Computed values

Compound  Symmetry  Case  Method  Remark  Result
wurtzite ZnO with Ca on 4.17% of the cation sites  -  stress-free, one quasi-random Zn46Ca2O48 cell  r2SCAN+rVV10  -  mean Born effective charge of Zn (perpendicular to c) 2.08 e; mean Born effective charge of Zn (along c) 2.12 e; mean Born effective charge of Ca (perpendicular to c) 2.28 e; mean Born effective charge of Ca (along c) 2.37 e; mean Born effective charge of O (perpendicular to c) -2.09 e; mean Born effective charge of O (along c) -2.13 e
monoclinic Hf0.5Zr0.5O2 (P21/c) alloyed with Al and W at 6.25% and 3.12% of the metal sites, respectively  -  zero external stress, random alloy modelled by one Zr15Hf14Al2WO64 SQS  DFT (PBEsol)  -  mean static permittivity (at fixed strain) 19.9; lowest principal static permittivity (at fixed strain) 16.4; middle principal static permittivity (at fixed strain) 20.6; highest principal static permittivity (at fixed strain) 22.6
an isolated pair of neutral Sb and Bi atoms  -  lowest electronic state found, classical scattering by the repulsive part of the potential, by centre-of-mass energy  scalar-relativistic ωB97M-V  not checked against measurements  momentum-transfer cross section (at 100 eV) 6.10 Å²; momentum-transfer cross section (at 300 eV) 4.03 Å²; momentum-transfer cross section (at 1000 eV) 2.36 Å²; momentum-transfer cross section (at 3000 eV) 1.31 Å²
SiH2(NEt2)2 adsorbed on 4H-SiC(0001), with one OH on each top Si atom  -  undissociated, 0.56 molecules/nm²  ωB97M-V//r2SCAN+rVV10  not checked against measurements; an idealized termination  adsorption energy (negative if bound) -0.73 eV
amorphous InGaZnO4 of low density (5.53 g/cm³)  -  O atom (bonded to 1 Ga and 2 Zn; 2.75 Å from the defect) at an O vacancy holding one H (charge +1; as H on metal; the missing O was bonded to 2 In and 1 Zn; nearest metals In at 1.9 Å, In at 2.0 Å, In at 3.2 Å, Zn at 3.4 Å and In at 3.4 Å)  HSE06 on r2SCAN geometries  such values missed their lab check; a learned potential made the glass; includes a lasting rearrangement of the glass  quadrupole coupling C_Q of ¹⁷O 4.45 MHz
gaseous SiF2ClI  -  name: chlorodifluoroiodosilane  ωB97M-V//ωB97X-D3(BJ)  -  Si 3s share of the extra electron's orbital in the relaxed anion 30 %; I 5p share of the extra electron's orbital in the relaxed anion 29 %; Si 3p share of the extra electron's orbital in the relaxed anion 17 %; Cl 3p share of the extra electron's orbital in the relaxed anion 13 %; F 2p share of the extra electron's orbital in the relaxed anion 4 %; share of the extra electron's orbital in the relaxed anion that lies outside the free atoms' occupied shells 5 %
gas-phase dissociative electron attachment e⁻ + nPrCOOH → nPr⁻ + HOCO  -  parent molecule: butyric acid  CCSD(T)//ωB97X-D3(BJ)  not checked against measurements  thermochemical threshold energy at 0 K 4.05 eV
Co  P63/mmc  free-standing 1.19 nm thick (0001) film, 6 atomic layers  DFT (PBEsol)  -  relaxed interlayer spacing (layers 1 and 2 from the top) 1.925 Å; relaxed interlayer spacing (layers 2 and 3 from the top) 2.021 Å; relaxed interlayer spacing (layers 3 and 4 from the top) 1.957 Å
pristine W(110)  -  reaction Mo(NMe2)4 → C8H23MoN4* + H* (by C-H scission; Mo(NMe2)4 = tetrakis(dimethylamido)molybdenum) at a full inhibitor layer of acetic acid (bound by AcOH → C2H3O2* + ½ H2; 7.4 per nm²), less one molecule per cell,, 1.48 nm² supercell, gas pressure 10 Pa  transition-state theory on optB88-vdW//r2SCAN+rVV10  not checked against measurements; a product has no bond to the surface, and might desorb; an unconfirmed saddle; the inhibitors move aside, over an unknown barrier; with estimated vibrations  log10 of the reverse rate constant in s⁻¹ (250 °C) -0.5
reaction [Cd(H2O)7]²⁺ + C6H5N3 ⇌ [Cd(C6H5N3)(H2O)5]²⁺ + 2 H2O in aqueous solution  -  ligand, in any protonation state: benzotriazole  ωB97M-V/SMD//B3LYP-D4 with no outer waters  this method missed its lab check; the method's mean absolute error on like measurements is 8.1 log units  log10 of the binding constant at 25 °C 0.7; standard Gibbs energy of reaction at 25 °C -4.0 kJ/mol
intermediate in the aqueous cleavage of the Si-C bond of Si(OH)3-CH2CH2SiH3 (a cluster model of SiC or SiCO) by F⁻  -  3 further explicit waters, etchant at 1 mol/L, associative path; at this point: adduct  B3LYP-D4/C-PCM  -  Si-C distance (bond to the leaving group) 1.884 Å; Si-F distance (new bond) 1.856 Å; angle between the new bond and the bond to the leaving group 89 degrees
GaN  P63mc, hexagonal  interstitial Li at the threading mixed (a+c) dislocation, b = 1/3⟨11-23⟩, line direction [0001], slip plane (1-100), lowest-energy core found, one defect every 10.4 Å along the line  DFT (r2SCAN)  -  distance from Li to its nearest atom (in the bulk, charge +1) 1.95 Å; Löwdin charge of Li (in the bulk, charge +1) 0.83 e